First-principles data

Ba6GeO2 (C2/m) by r2SCAN+rVV10 (remark: elastically unstable) => elastic constant (C11) 33.3 GPa, elastic constant (C12) 13.2 GPa, elastic constant (C13) 5.7 GPa, elastic constant (C22) 42.1 GPa, elastic constant (C23) 1.1 GPa, elastic constant (C33) 15.5 GPa
C7H8Br2 (P-1, No. 2) by r2SCAN+rVV10 => elastic constant (C45) -2.2 GPa, elastic constant (C46) -1.6 GPa, elastic constant (C56) 1.2 GPa
K2S3 (Cmc2_1, No. 36) by r2SCAN+rVV10 => elastic constant (C44) 11.4 GPa, elastic constant (C55) 15.7 GPa, elastic constant (C66) 14.7 GPa
K2Ca3Si3O10 (C2/c) by DFT-r2SCAN => elastic constant (C44) 44.5 GPa, elastic constant (C55) 49.6 GPa, elastic constant (C66) 58.0 GPa, elastic constant (C15) -6.4 GPa, elastic constant (C25) -18.7 GPa, elastic constant (C35) -11.0 GPa
Ti2Ni2Sn (P4_2/mnm, No. 136) by DFT-r2SCAN => elastic constant (C11) 266 GPa, elastic constant (C12) 114 GPa, elastic constant (C13) 100 GPa, elastic constant (C33) 260 GPa, elastic constant (C44) 80.0 GPa, elastic constant (C66) 78.6 GPa
NiInTiSe3 (P21/m) by DFT-r2SCAN => elastic constant (C44) 23.8 GPa, elastic constant (C55) 23.7 GPa, elastic constant (C66) 28.4 GPa, elastic constant (C15) 1.2 GPa, elastic constant (C25) 2.7 GPa, elastic constant (C35) 17.0 GPa
Sm2MnGa6 (Fm-3m, No. 225) by DFT-r2SCAN => elastic constant (C11) 176 GPa, elastic constant (C12) 32.5 GPa, elastic constant (C44) 35.8 GPa
Hg2P3Cl (C2/c, No. 15) by DFT-r2SCAN => elastic constant (C44) 27.5 GPa, elastic constant (C55) 27.6 GPa, elastic constant (C66) 48.6 GPa, elastic constant (C15) -16.5 GPa, elastic constant (C25) -8.9 GPa, elastic constant (C35) -5.5 GPa
Co3Ga2Ge2 (Immm, No. 71) by DFT-r2SCAN => elastic constant (C44) 83.8 GPa, elastic constant (C55) 82.0 GPa, elastic constant (C66) 59.2 GPa
CuRhSnSe4 (Imma) by DFT-r2SCAN => elastic constant (C11) 130 GPa, elastic constant (C12) 44.0 GPa, elastic constant (C13) 59.4 GPa, elastic constant (C22) 137 GPa, elastic constant (C23) 60.0 GPa, elastic constant (C33) 118 GPa
Nb3VIr4 (P2/m) by DFT-r2SCAN => elastic constant (C44) 83.0 GPa, elastic constant (C55) 123 GPa, elastic constant (C66) 105 GPa, elastic constant (C15) -0.3 GPa, elastic constant (C25) 28.4 GPa, elastic constant (C35) 10.9 GPa
HgGa2Se3S (P1) by r2SCAN+rVV10 => elastic constant (C11) 60.6 GPa, elastic constant (C12) 28.6 GPa, elastic constant (C13) 36.3 GPa, elastic constant (C22) 60.4 GPa, elastic constant (C23) 36.3 GPa, elastic constant (C33) 60.8 GPa
Lu3Cu3Ga8 (Immm, No. 71) by DFT-r2SCAN => elastic constant (C44) 78.2 GPa, elastic constant (C55) 67.2 GPa, elastic constant (C66) 58.9 GPa
BaInGe2S6 (C2/c, No. 15) by r2SCAN+rVV10 => elastic constant (C11) 71.0 GPa, elastic constant (C12) 30.5 GPa, elastic constant (C13) 34.3 GPa, elastic constant (C22) 66.8 GPa, elastic constant (C23) 45.2 GPa, elastic constant (C33) 78.8 GPa
HfZr3N4 (R-3m, No. 166) by DFT-r2SCAN => elastic constant (C11) 471 GPa, elastic constant (C12) 149 GPa, elastic constant (C13) 183 GPa, elastic constant (C33) 432 GPa, elastic constant (C44) 194 GPa, elastic constant (C14) -47.0 GPa
TbRuGe (Pnma) by DFT-r2SCAN => elastic constant (C44) 58.8 GPa, elastic constant (C55) 44.8 GPa, elastic constant (C66) 69.0 GPa
Pr3Ag4Sn4 (Immm, No. 71) by DFT-r2SCAN => elastic constant (C44) 39.7 GPa, elastic constant (C55) 40.1 GPa, elastic constant (C66) 57.8 GPa
Ag2W2O7 (P-1, No. 2) by DFT-r2SCAN => elastic constant (C44) 32.1 GPa, elastic constant (C55) 29.9 GPa, elastic constant (C66) 21.7 GPa, elastic constant (C14) 11.1 GPa, elastic constant (C15) 7.3 GPa, elastic constant (C16) 3.0 GPa
LaRhPdSn2 (P2_1/m, No. 11) by DFT-r2SCAN => elastic constant (C46) -12.0 GPa
BiTa3(PO4)6 (R3) by DFT-r2SCAN => elastic constant (C15) -1.3 GPa
Ca4InAl (C2/c, No. 15) by DFT-r2SCAN => elastic constant (C46) 7.4 GPa
Lu3Au3Sb4 (I-43d) by DFT-r2SCAN => elastic constant (C11) 146 GPa, elastic constant (C12) 62.1 GPa, elastic constant (C44) 40.9 GPa
ThRu4B4 (I4_1/acd, No. 142) by DFT-r2SCAN => elastic constant (C11) 469 GPa, elastic constant (C12) 146 GPa, elastic constant (C13) 173 GPa, elastic constant (C33) 460 GPa, elastic constant (C44) 147 GPa, elastic constant (C66) 115 GPa
CaYPt2Ga4 (Amm2) by DFT-r2SCAN => elastic constant (C11) 127 GPa, elastic constant (C12) 99.3 GPa, elastic constant (C13) 48.6 GPa, elastic constant (C22) 189 GPa, elastic constant (C23) 77.3 GPa, elastic constant (C33) 148 GPa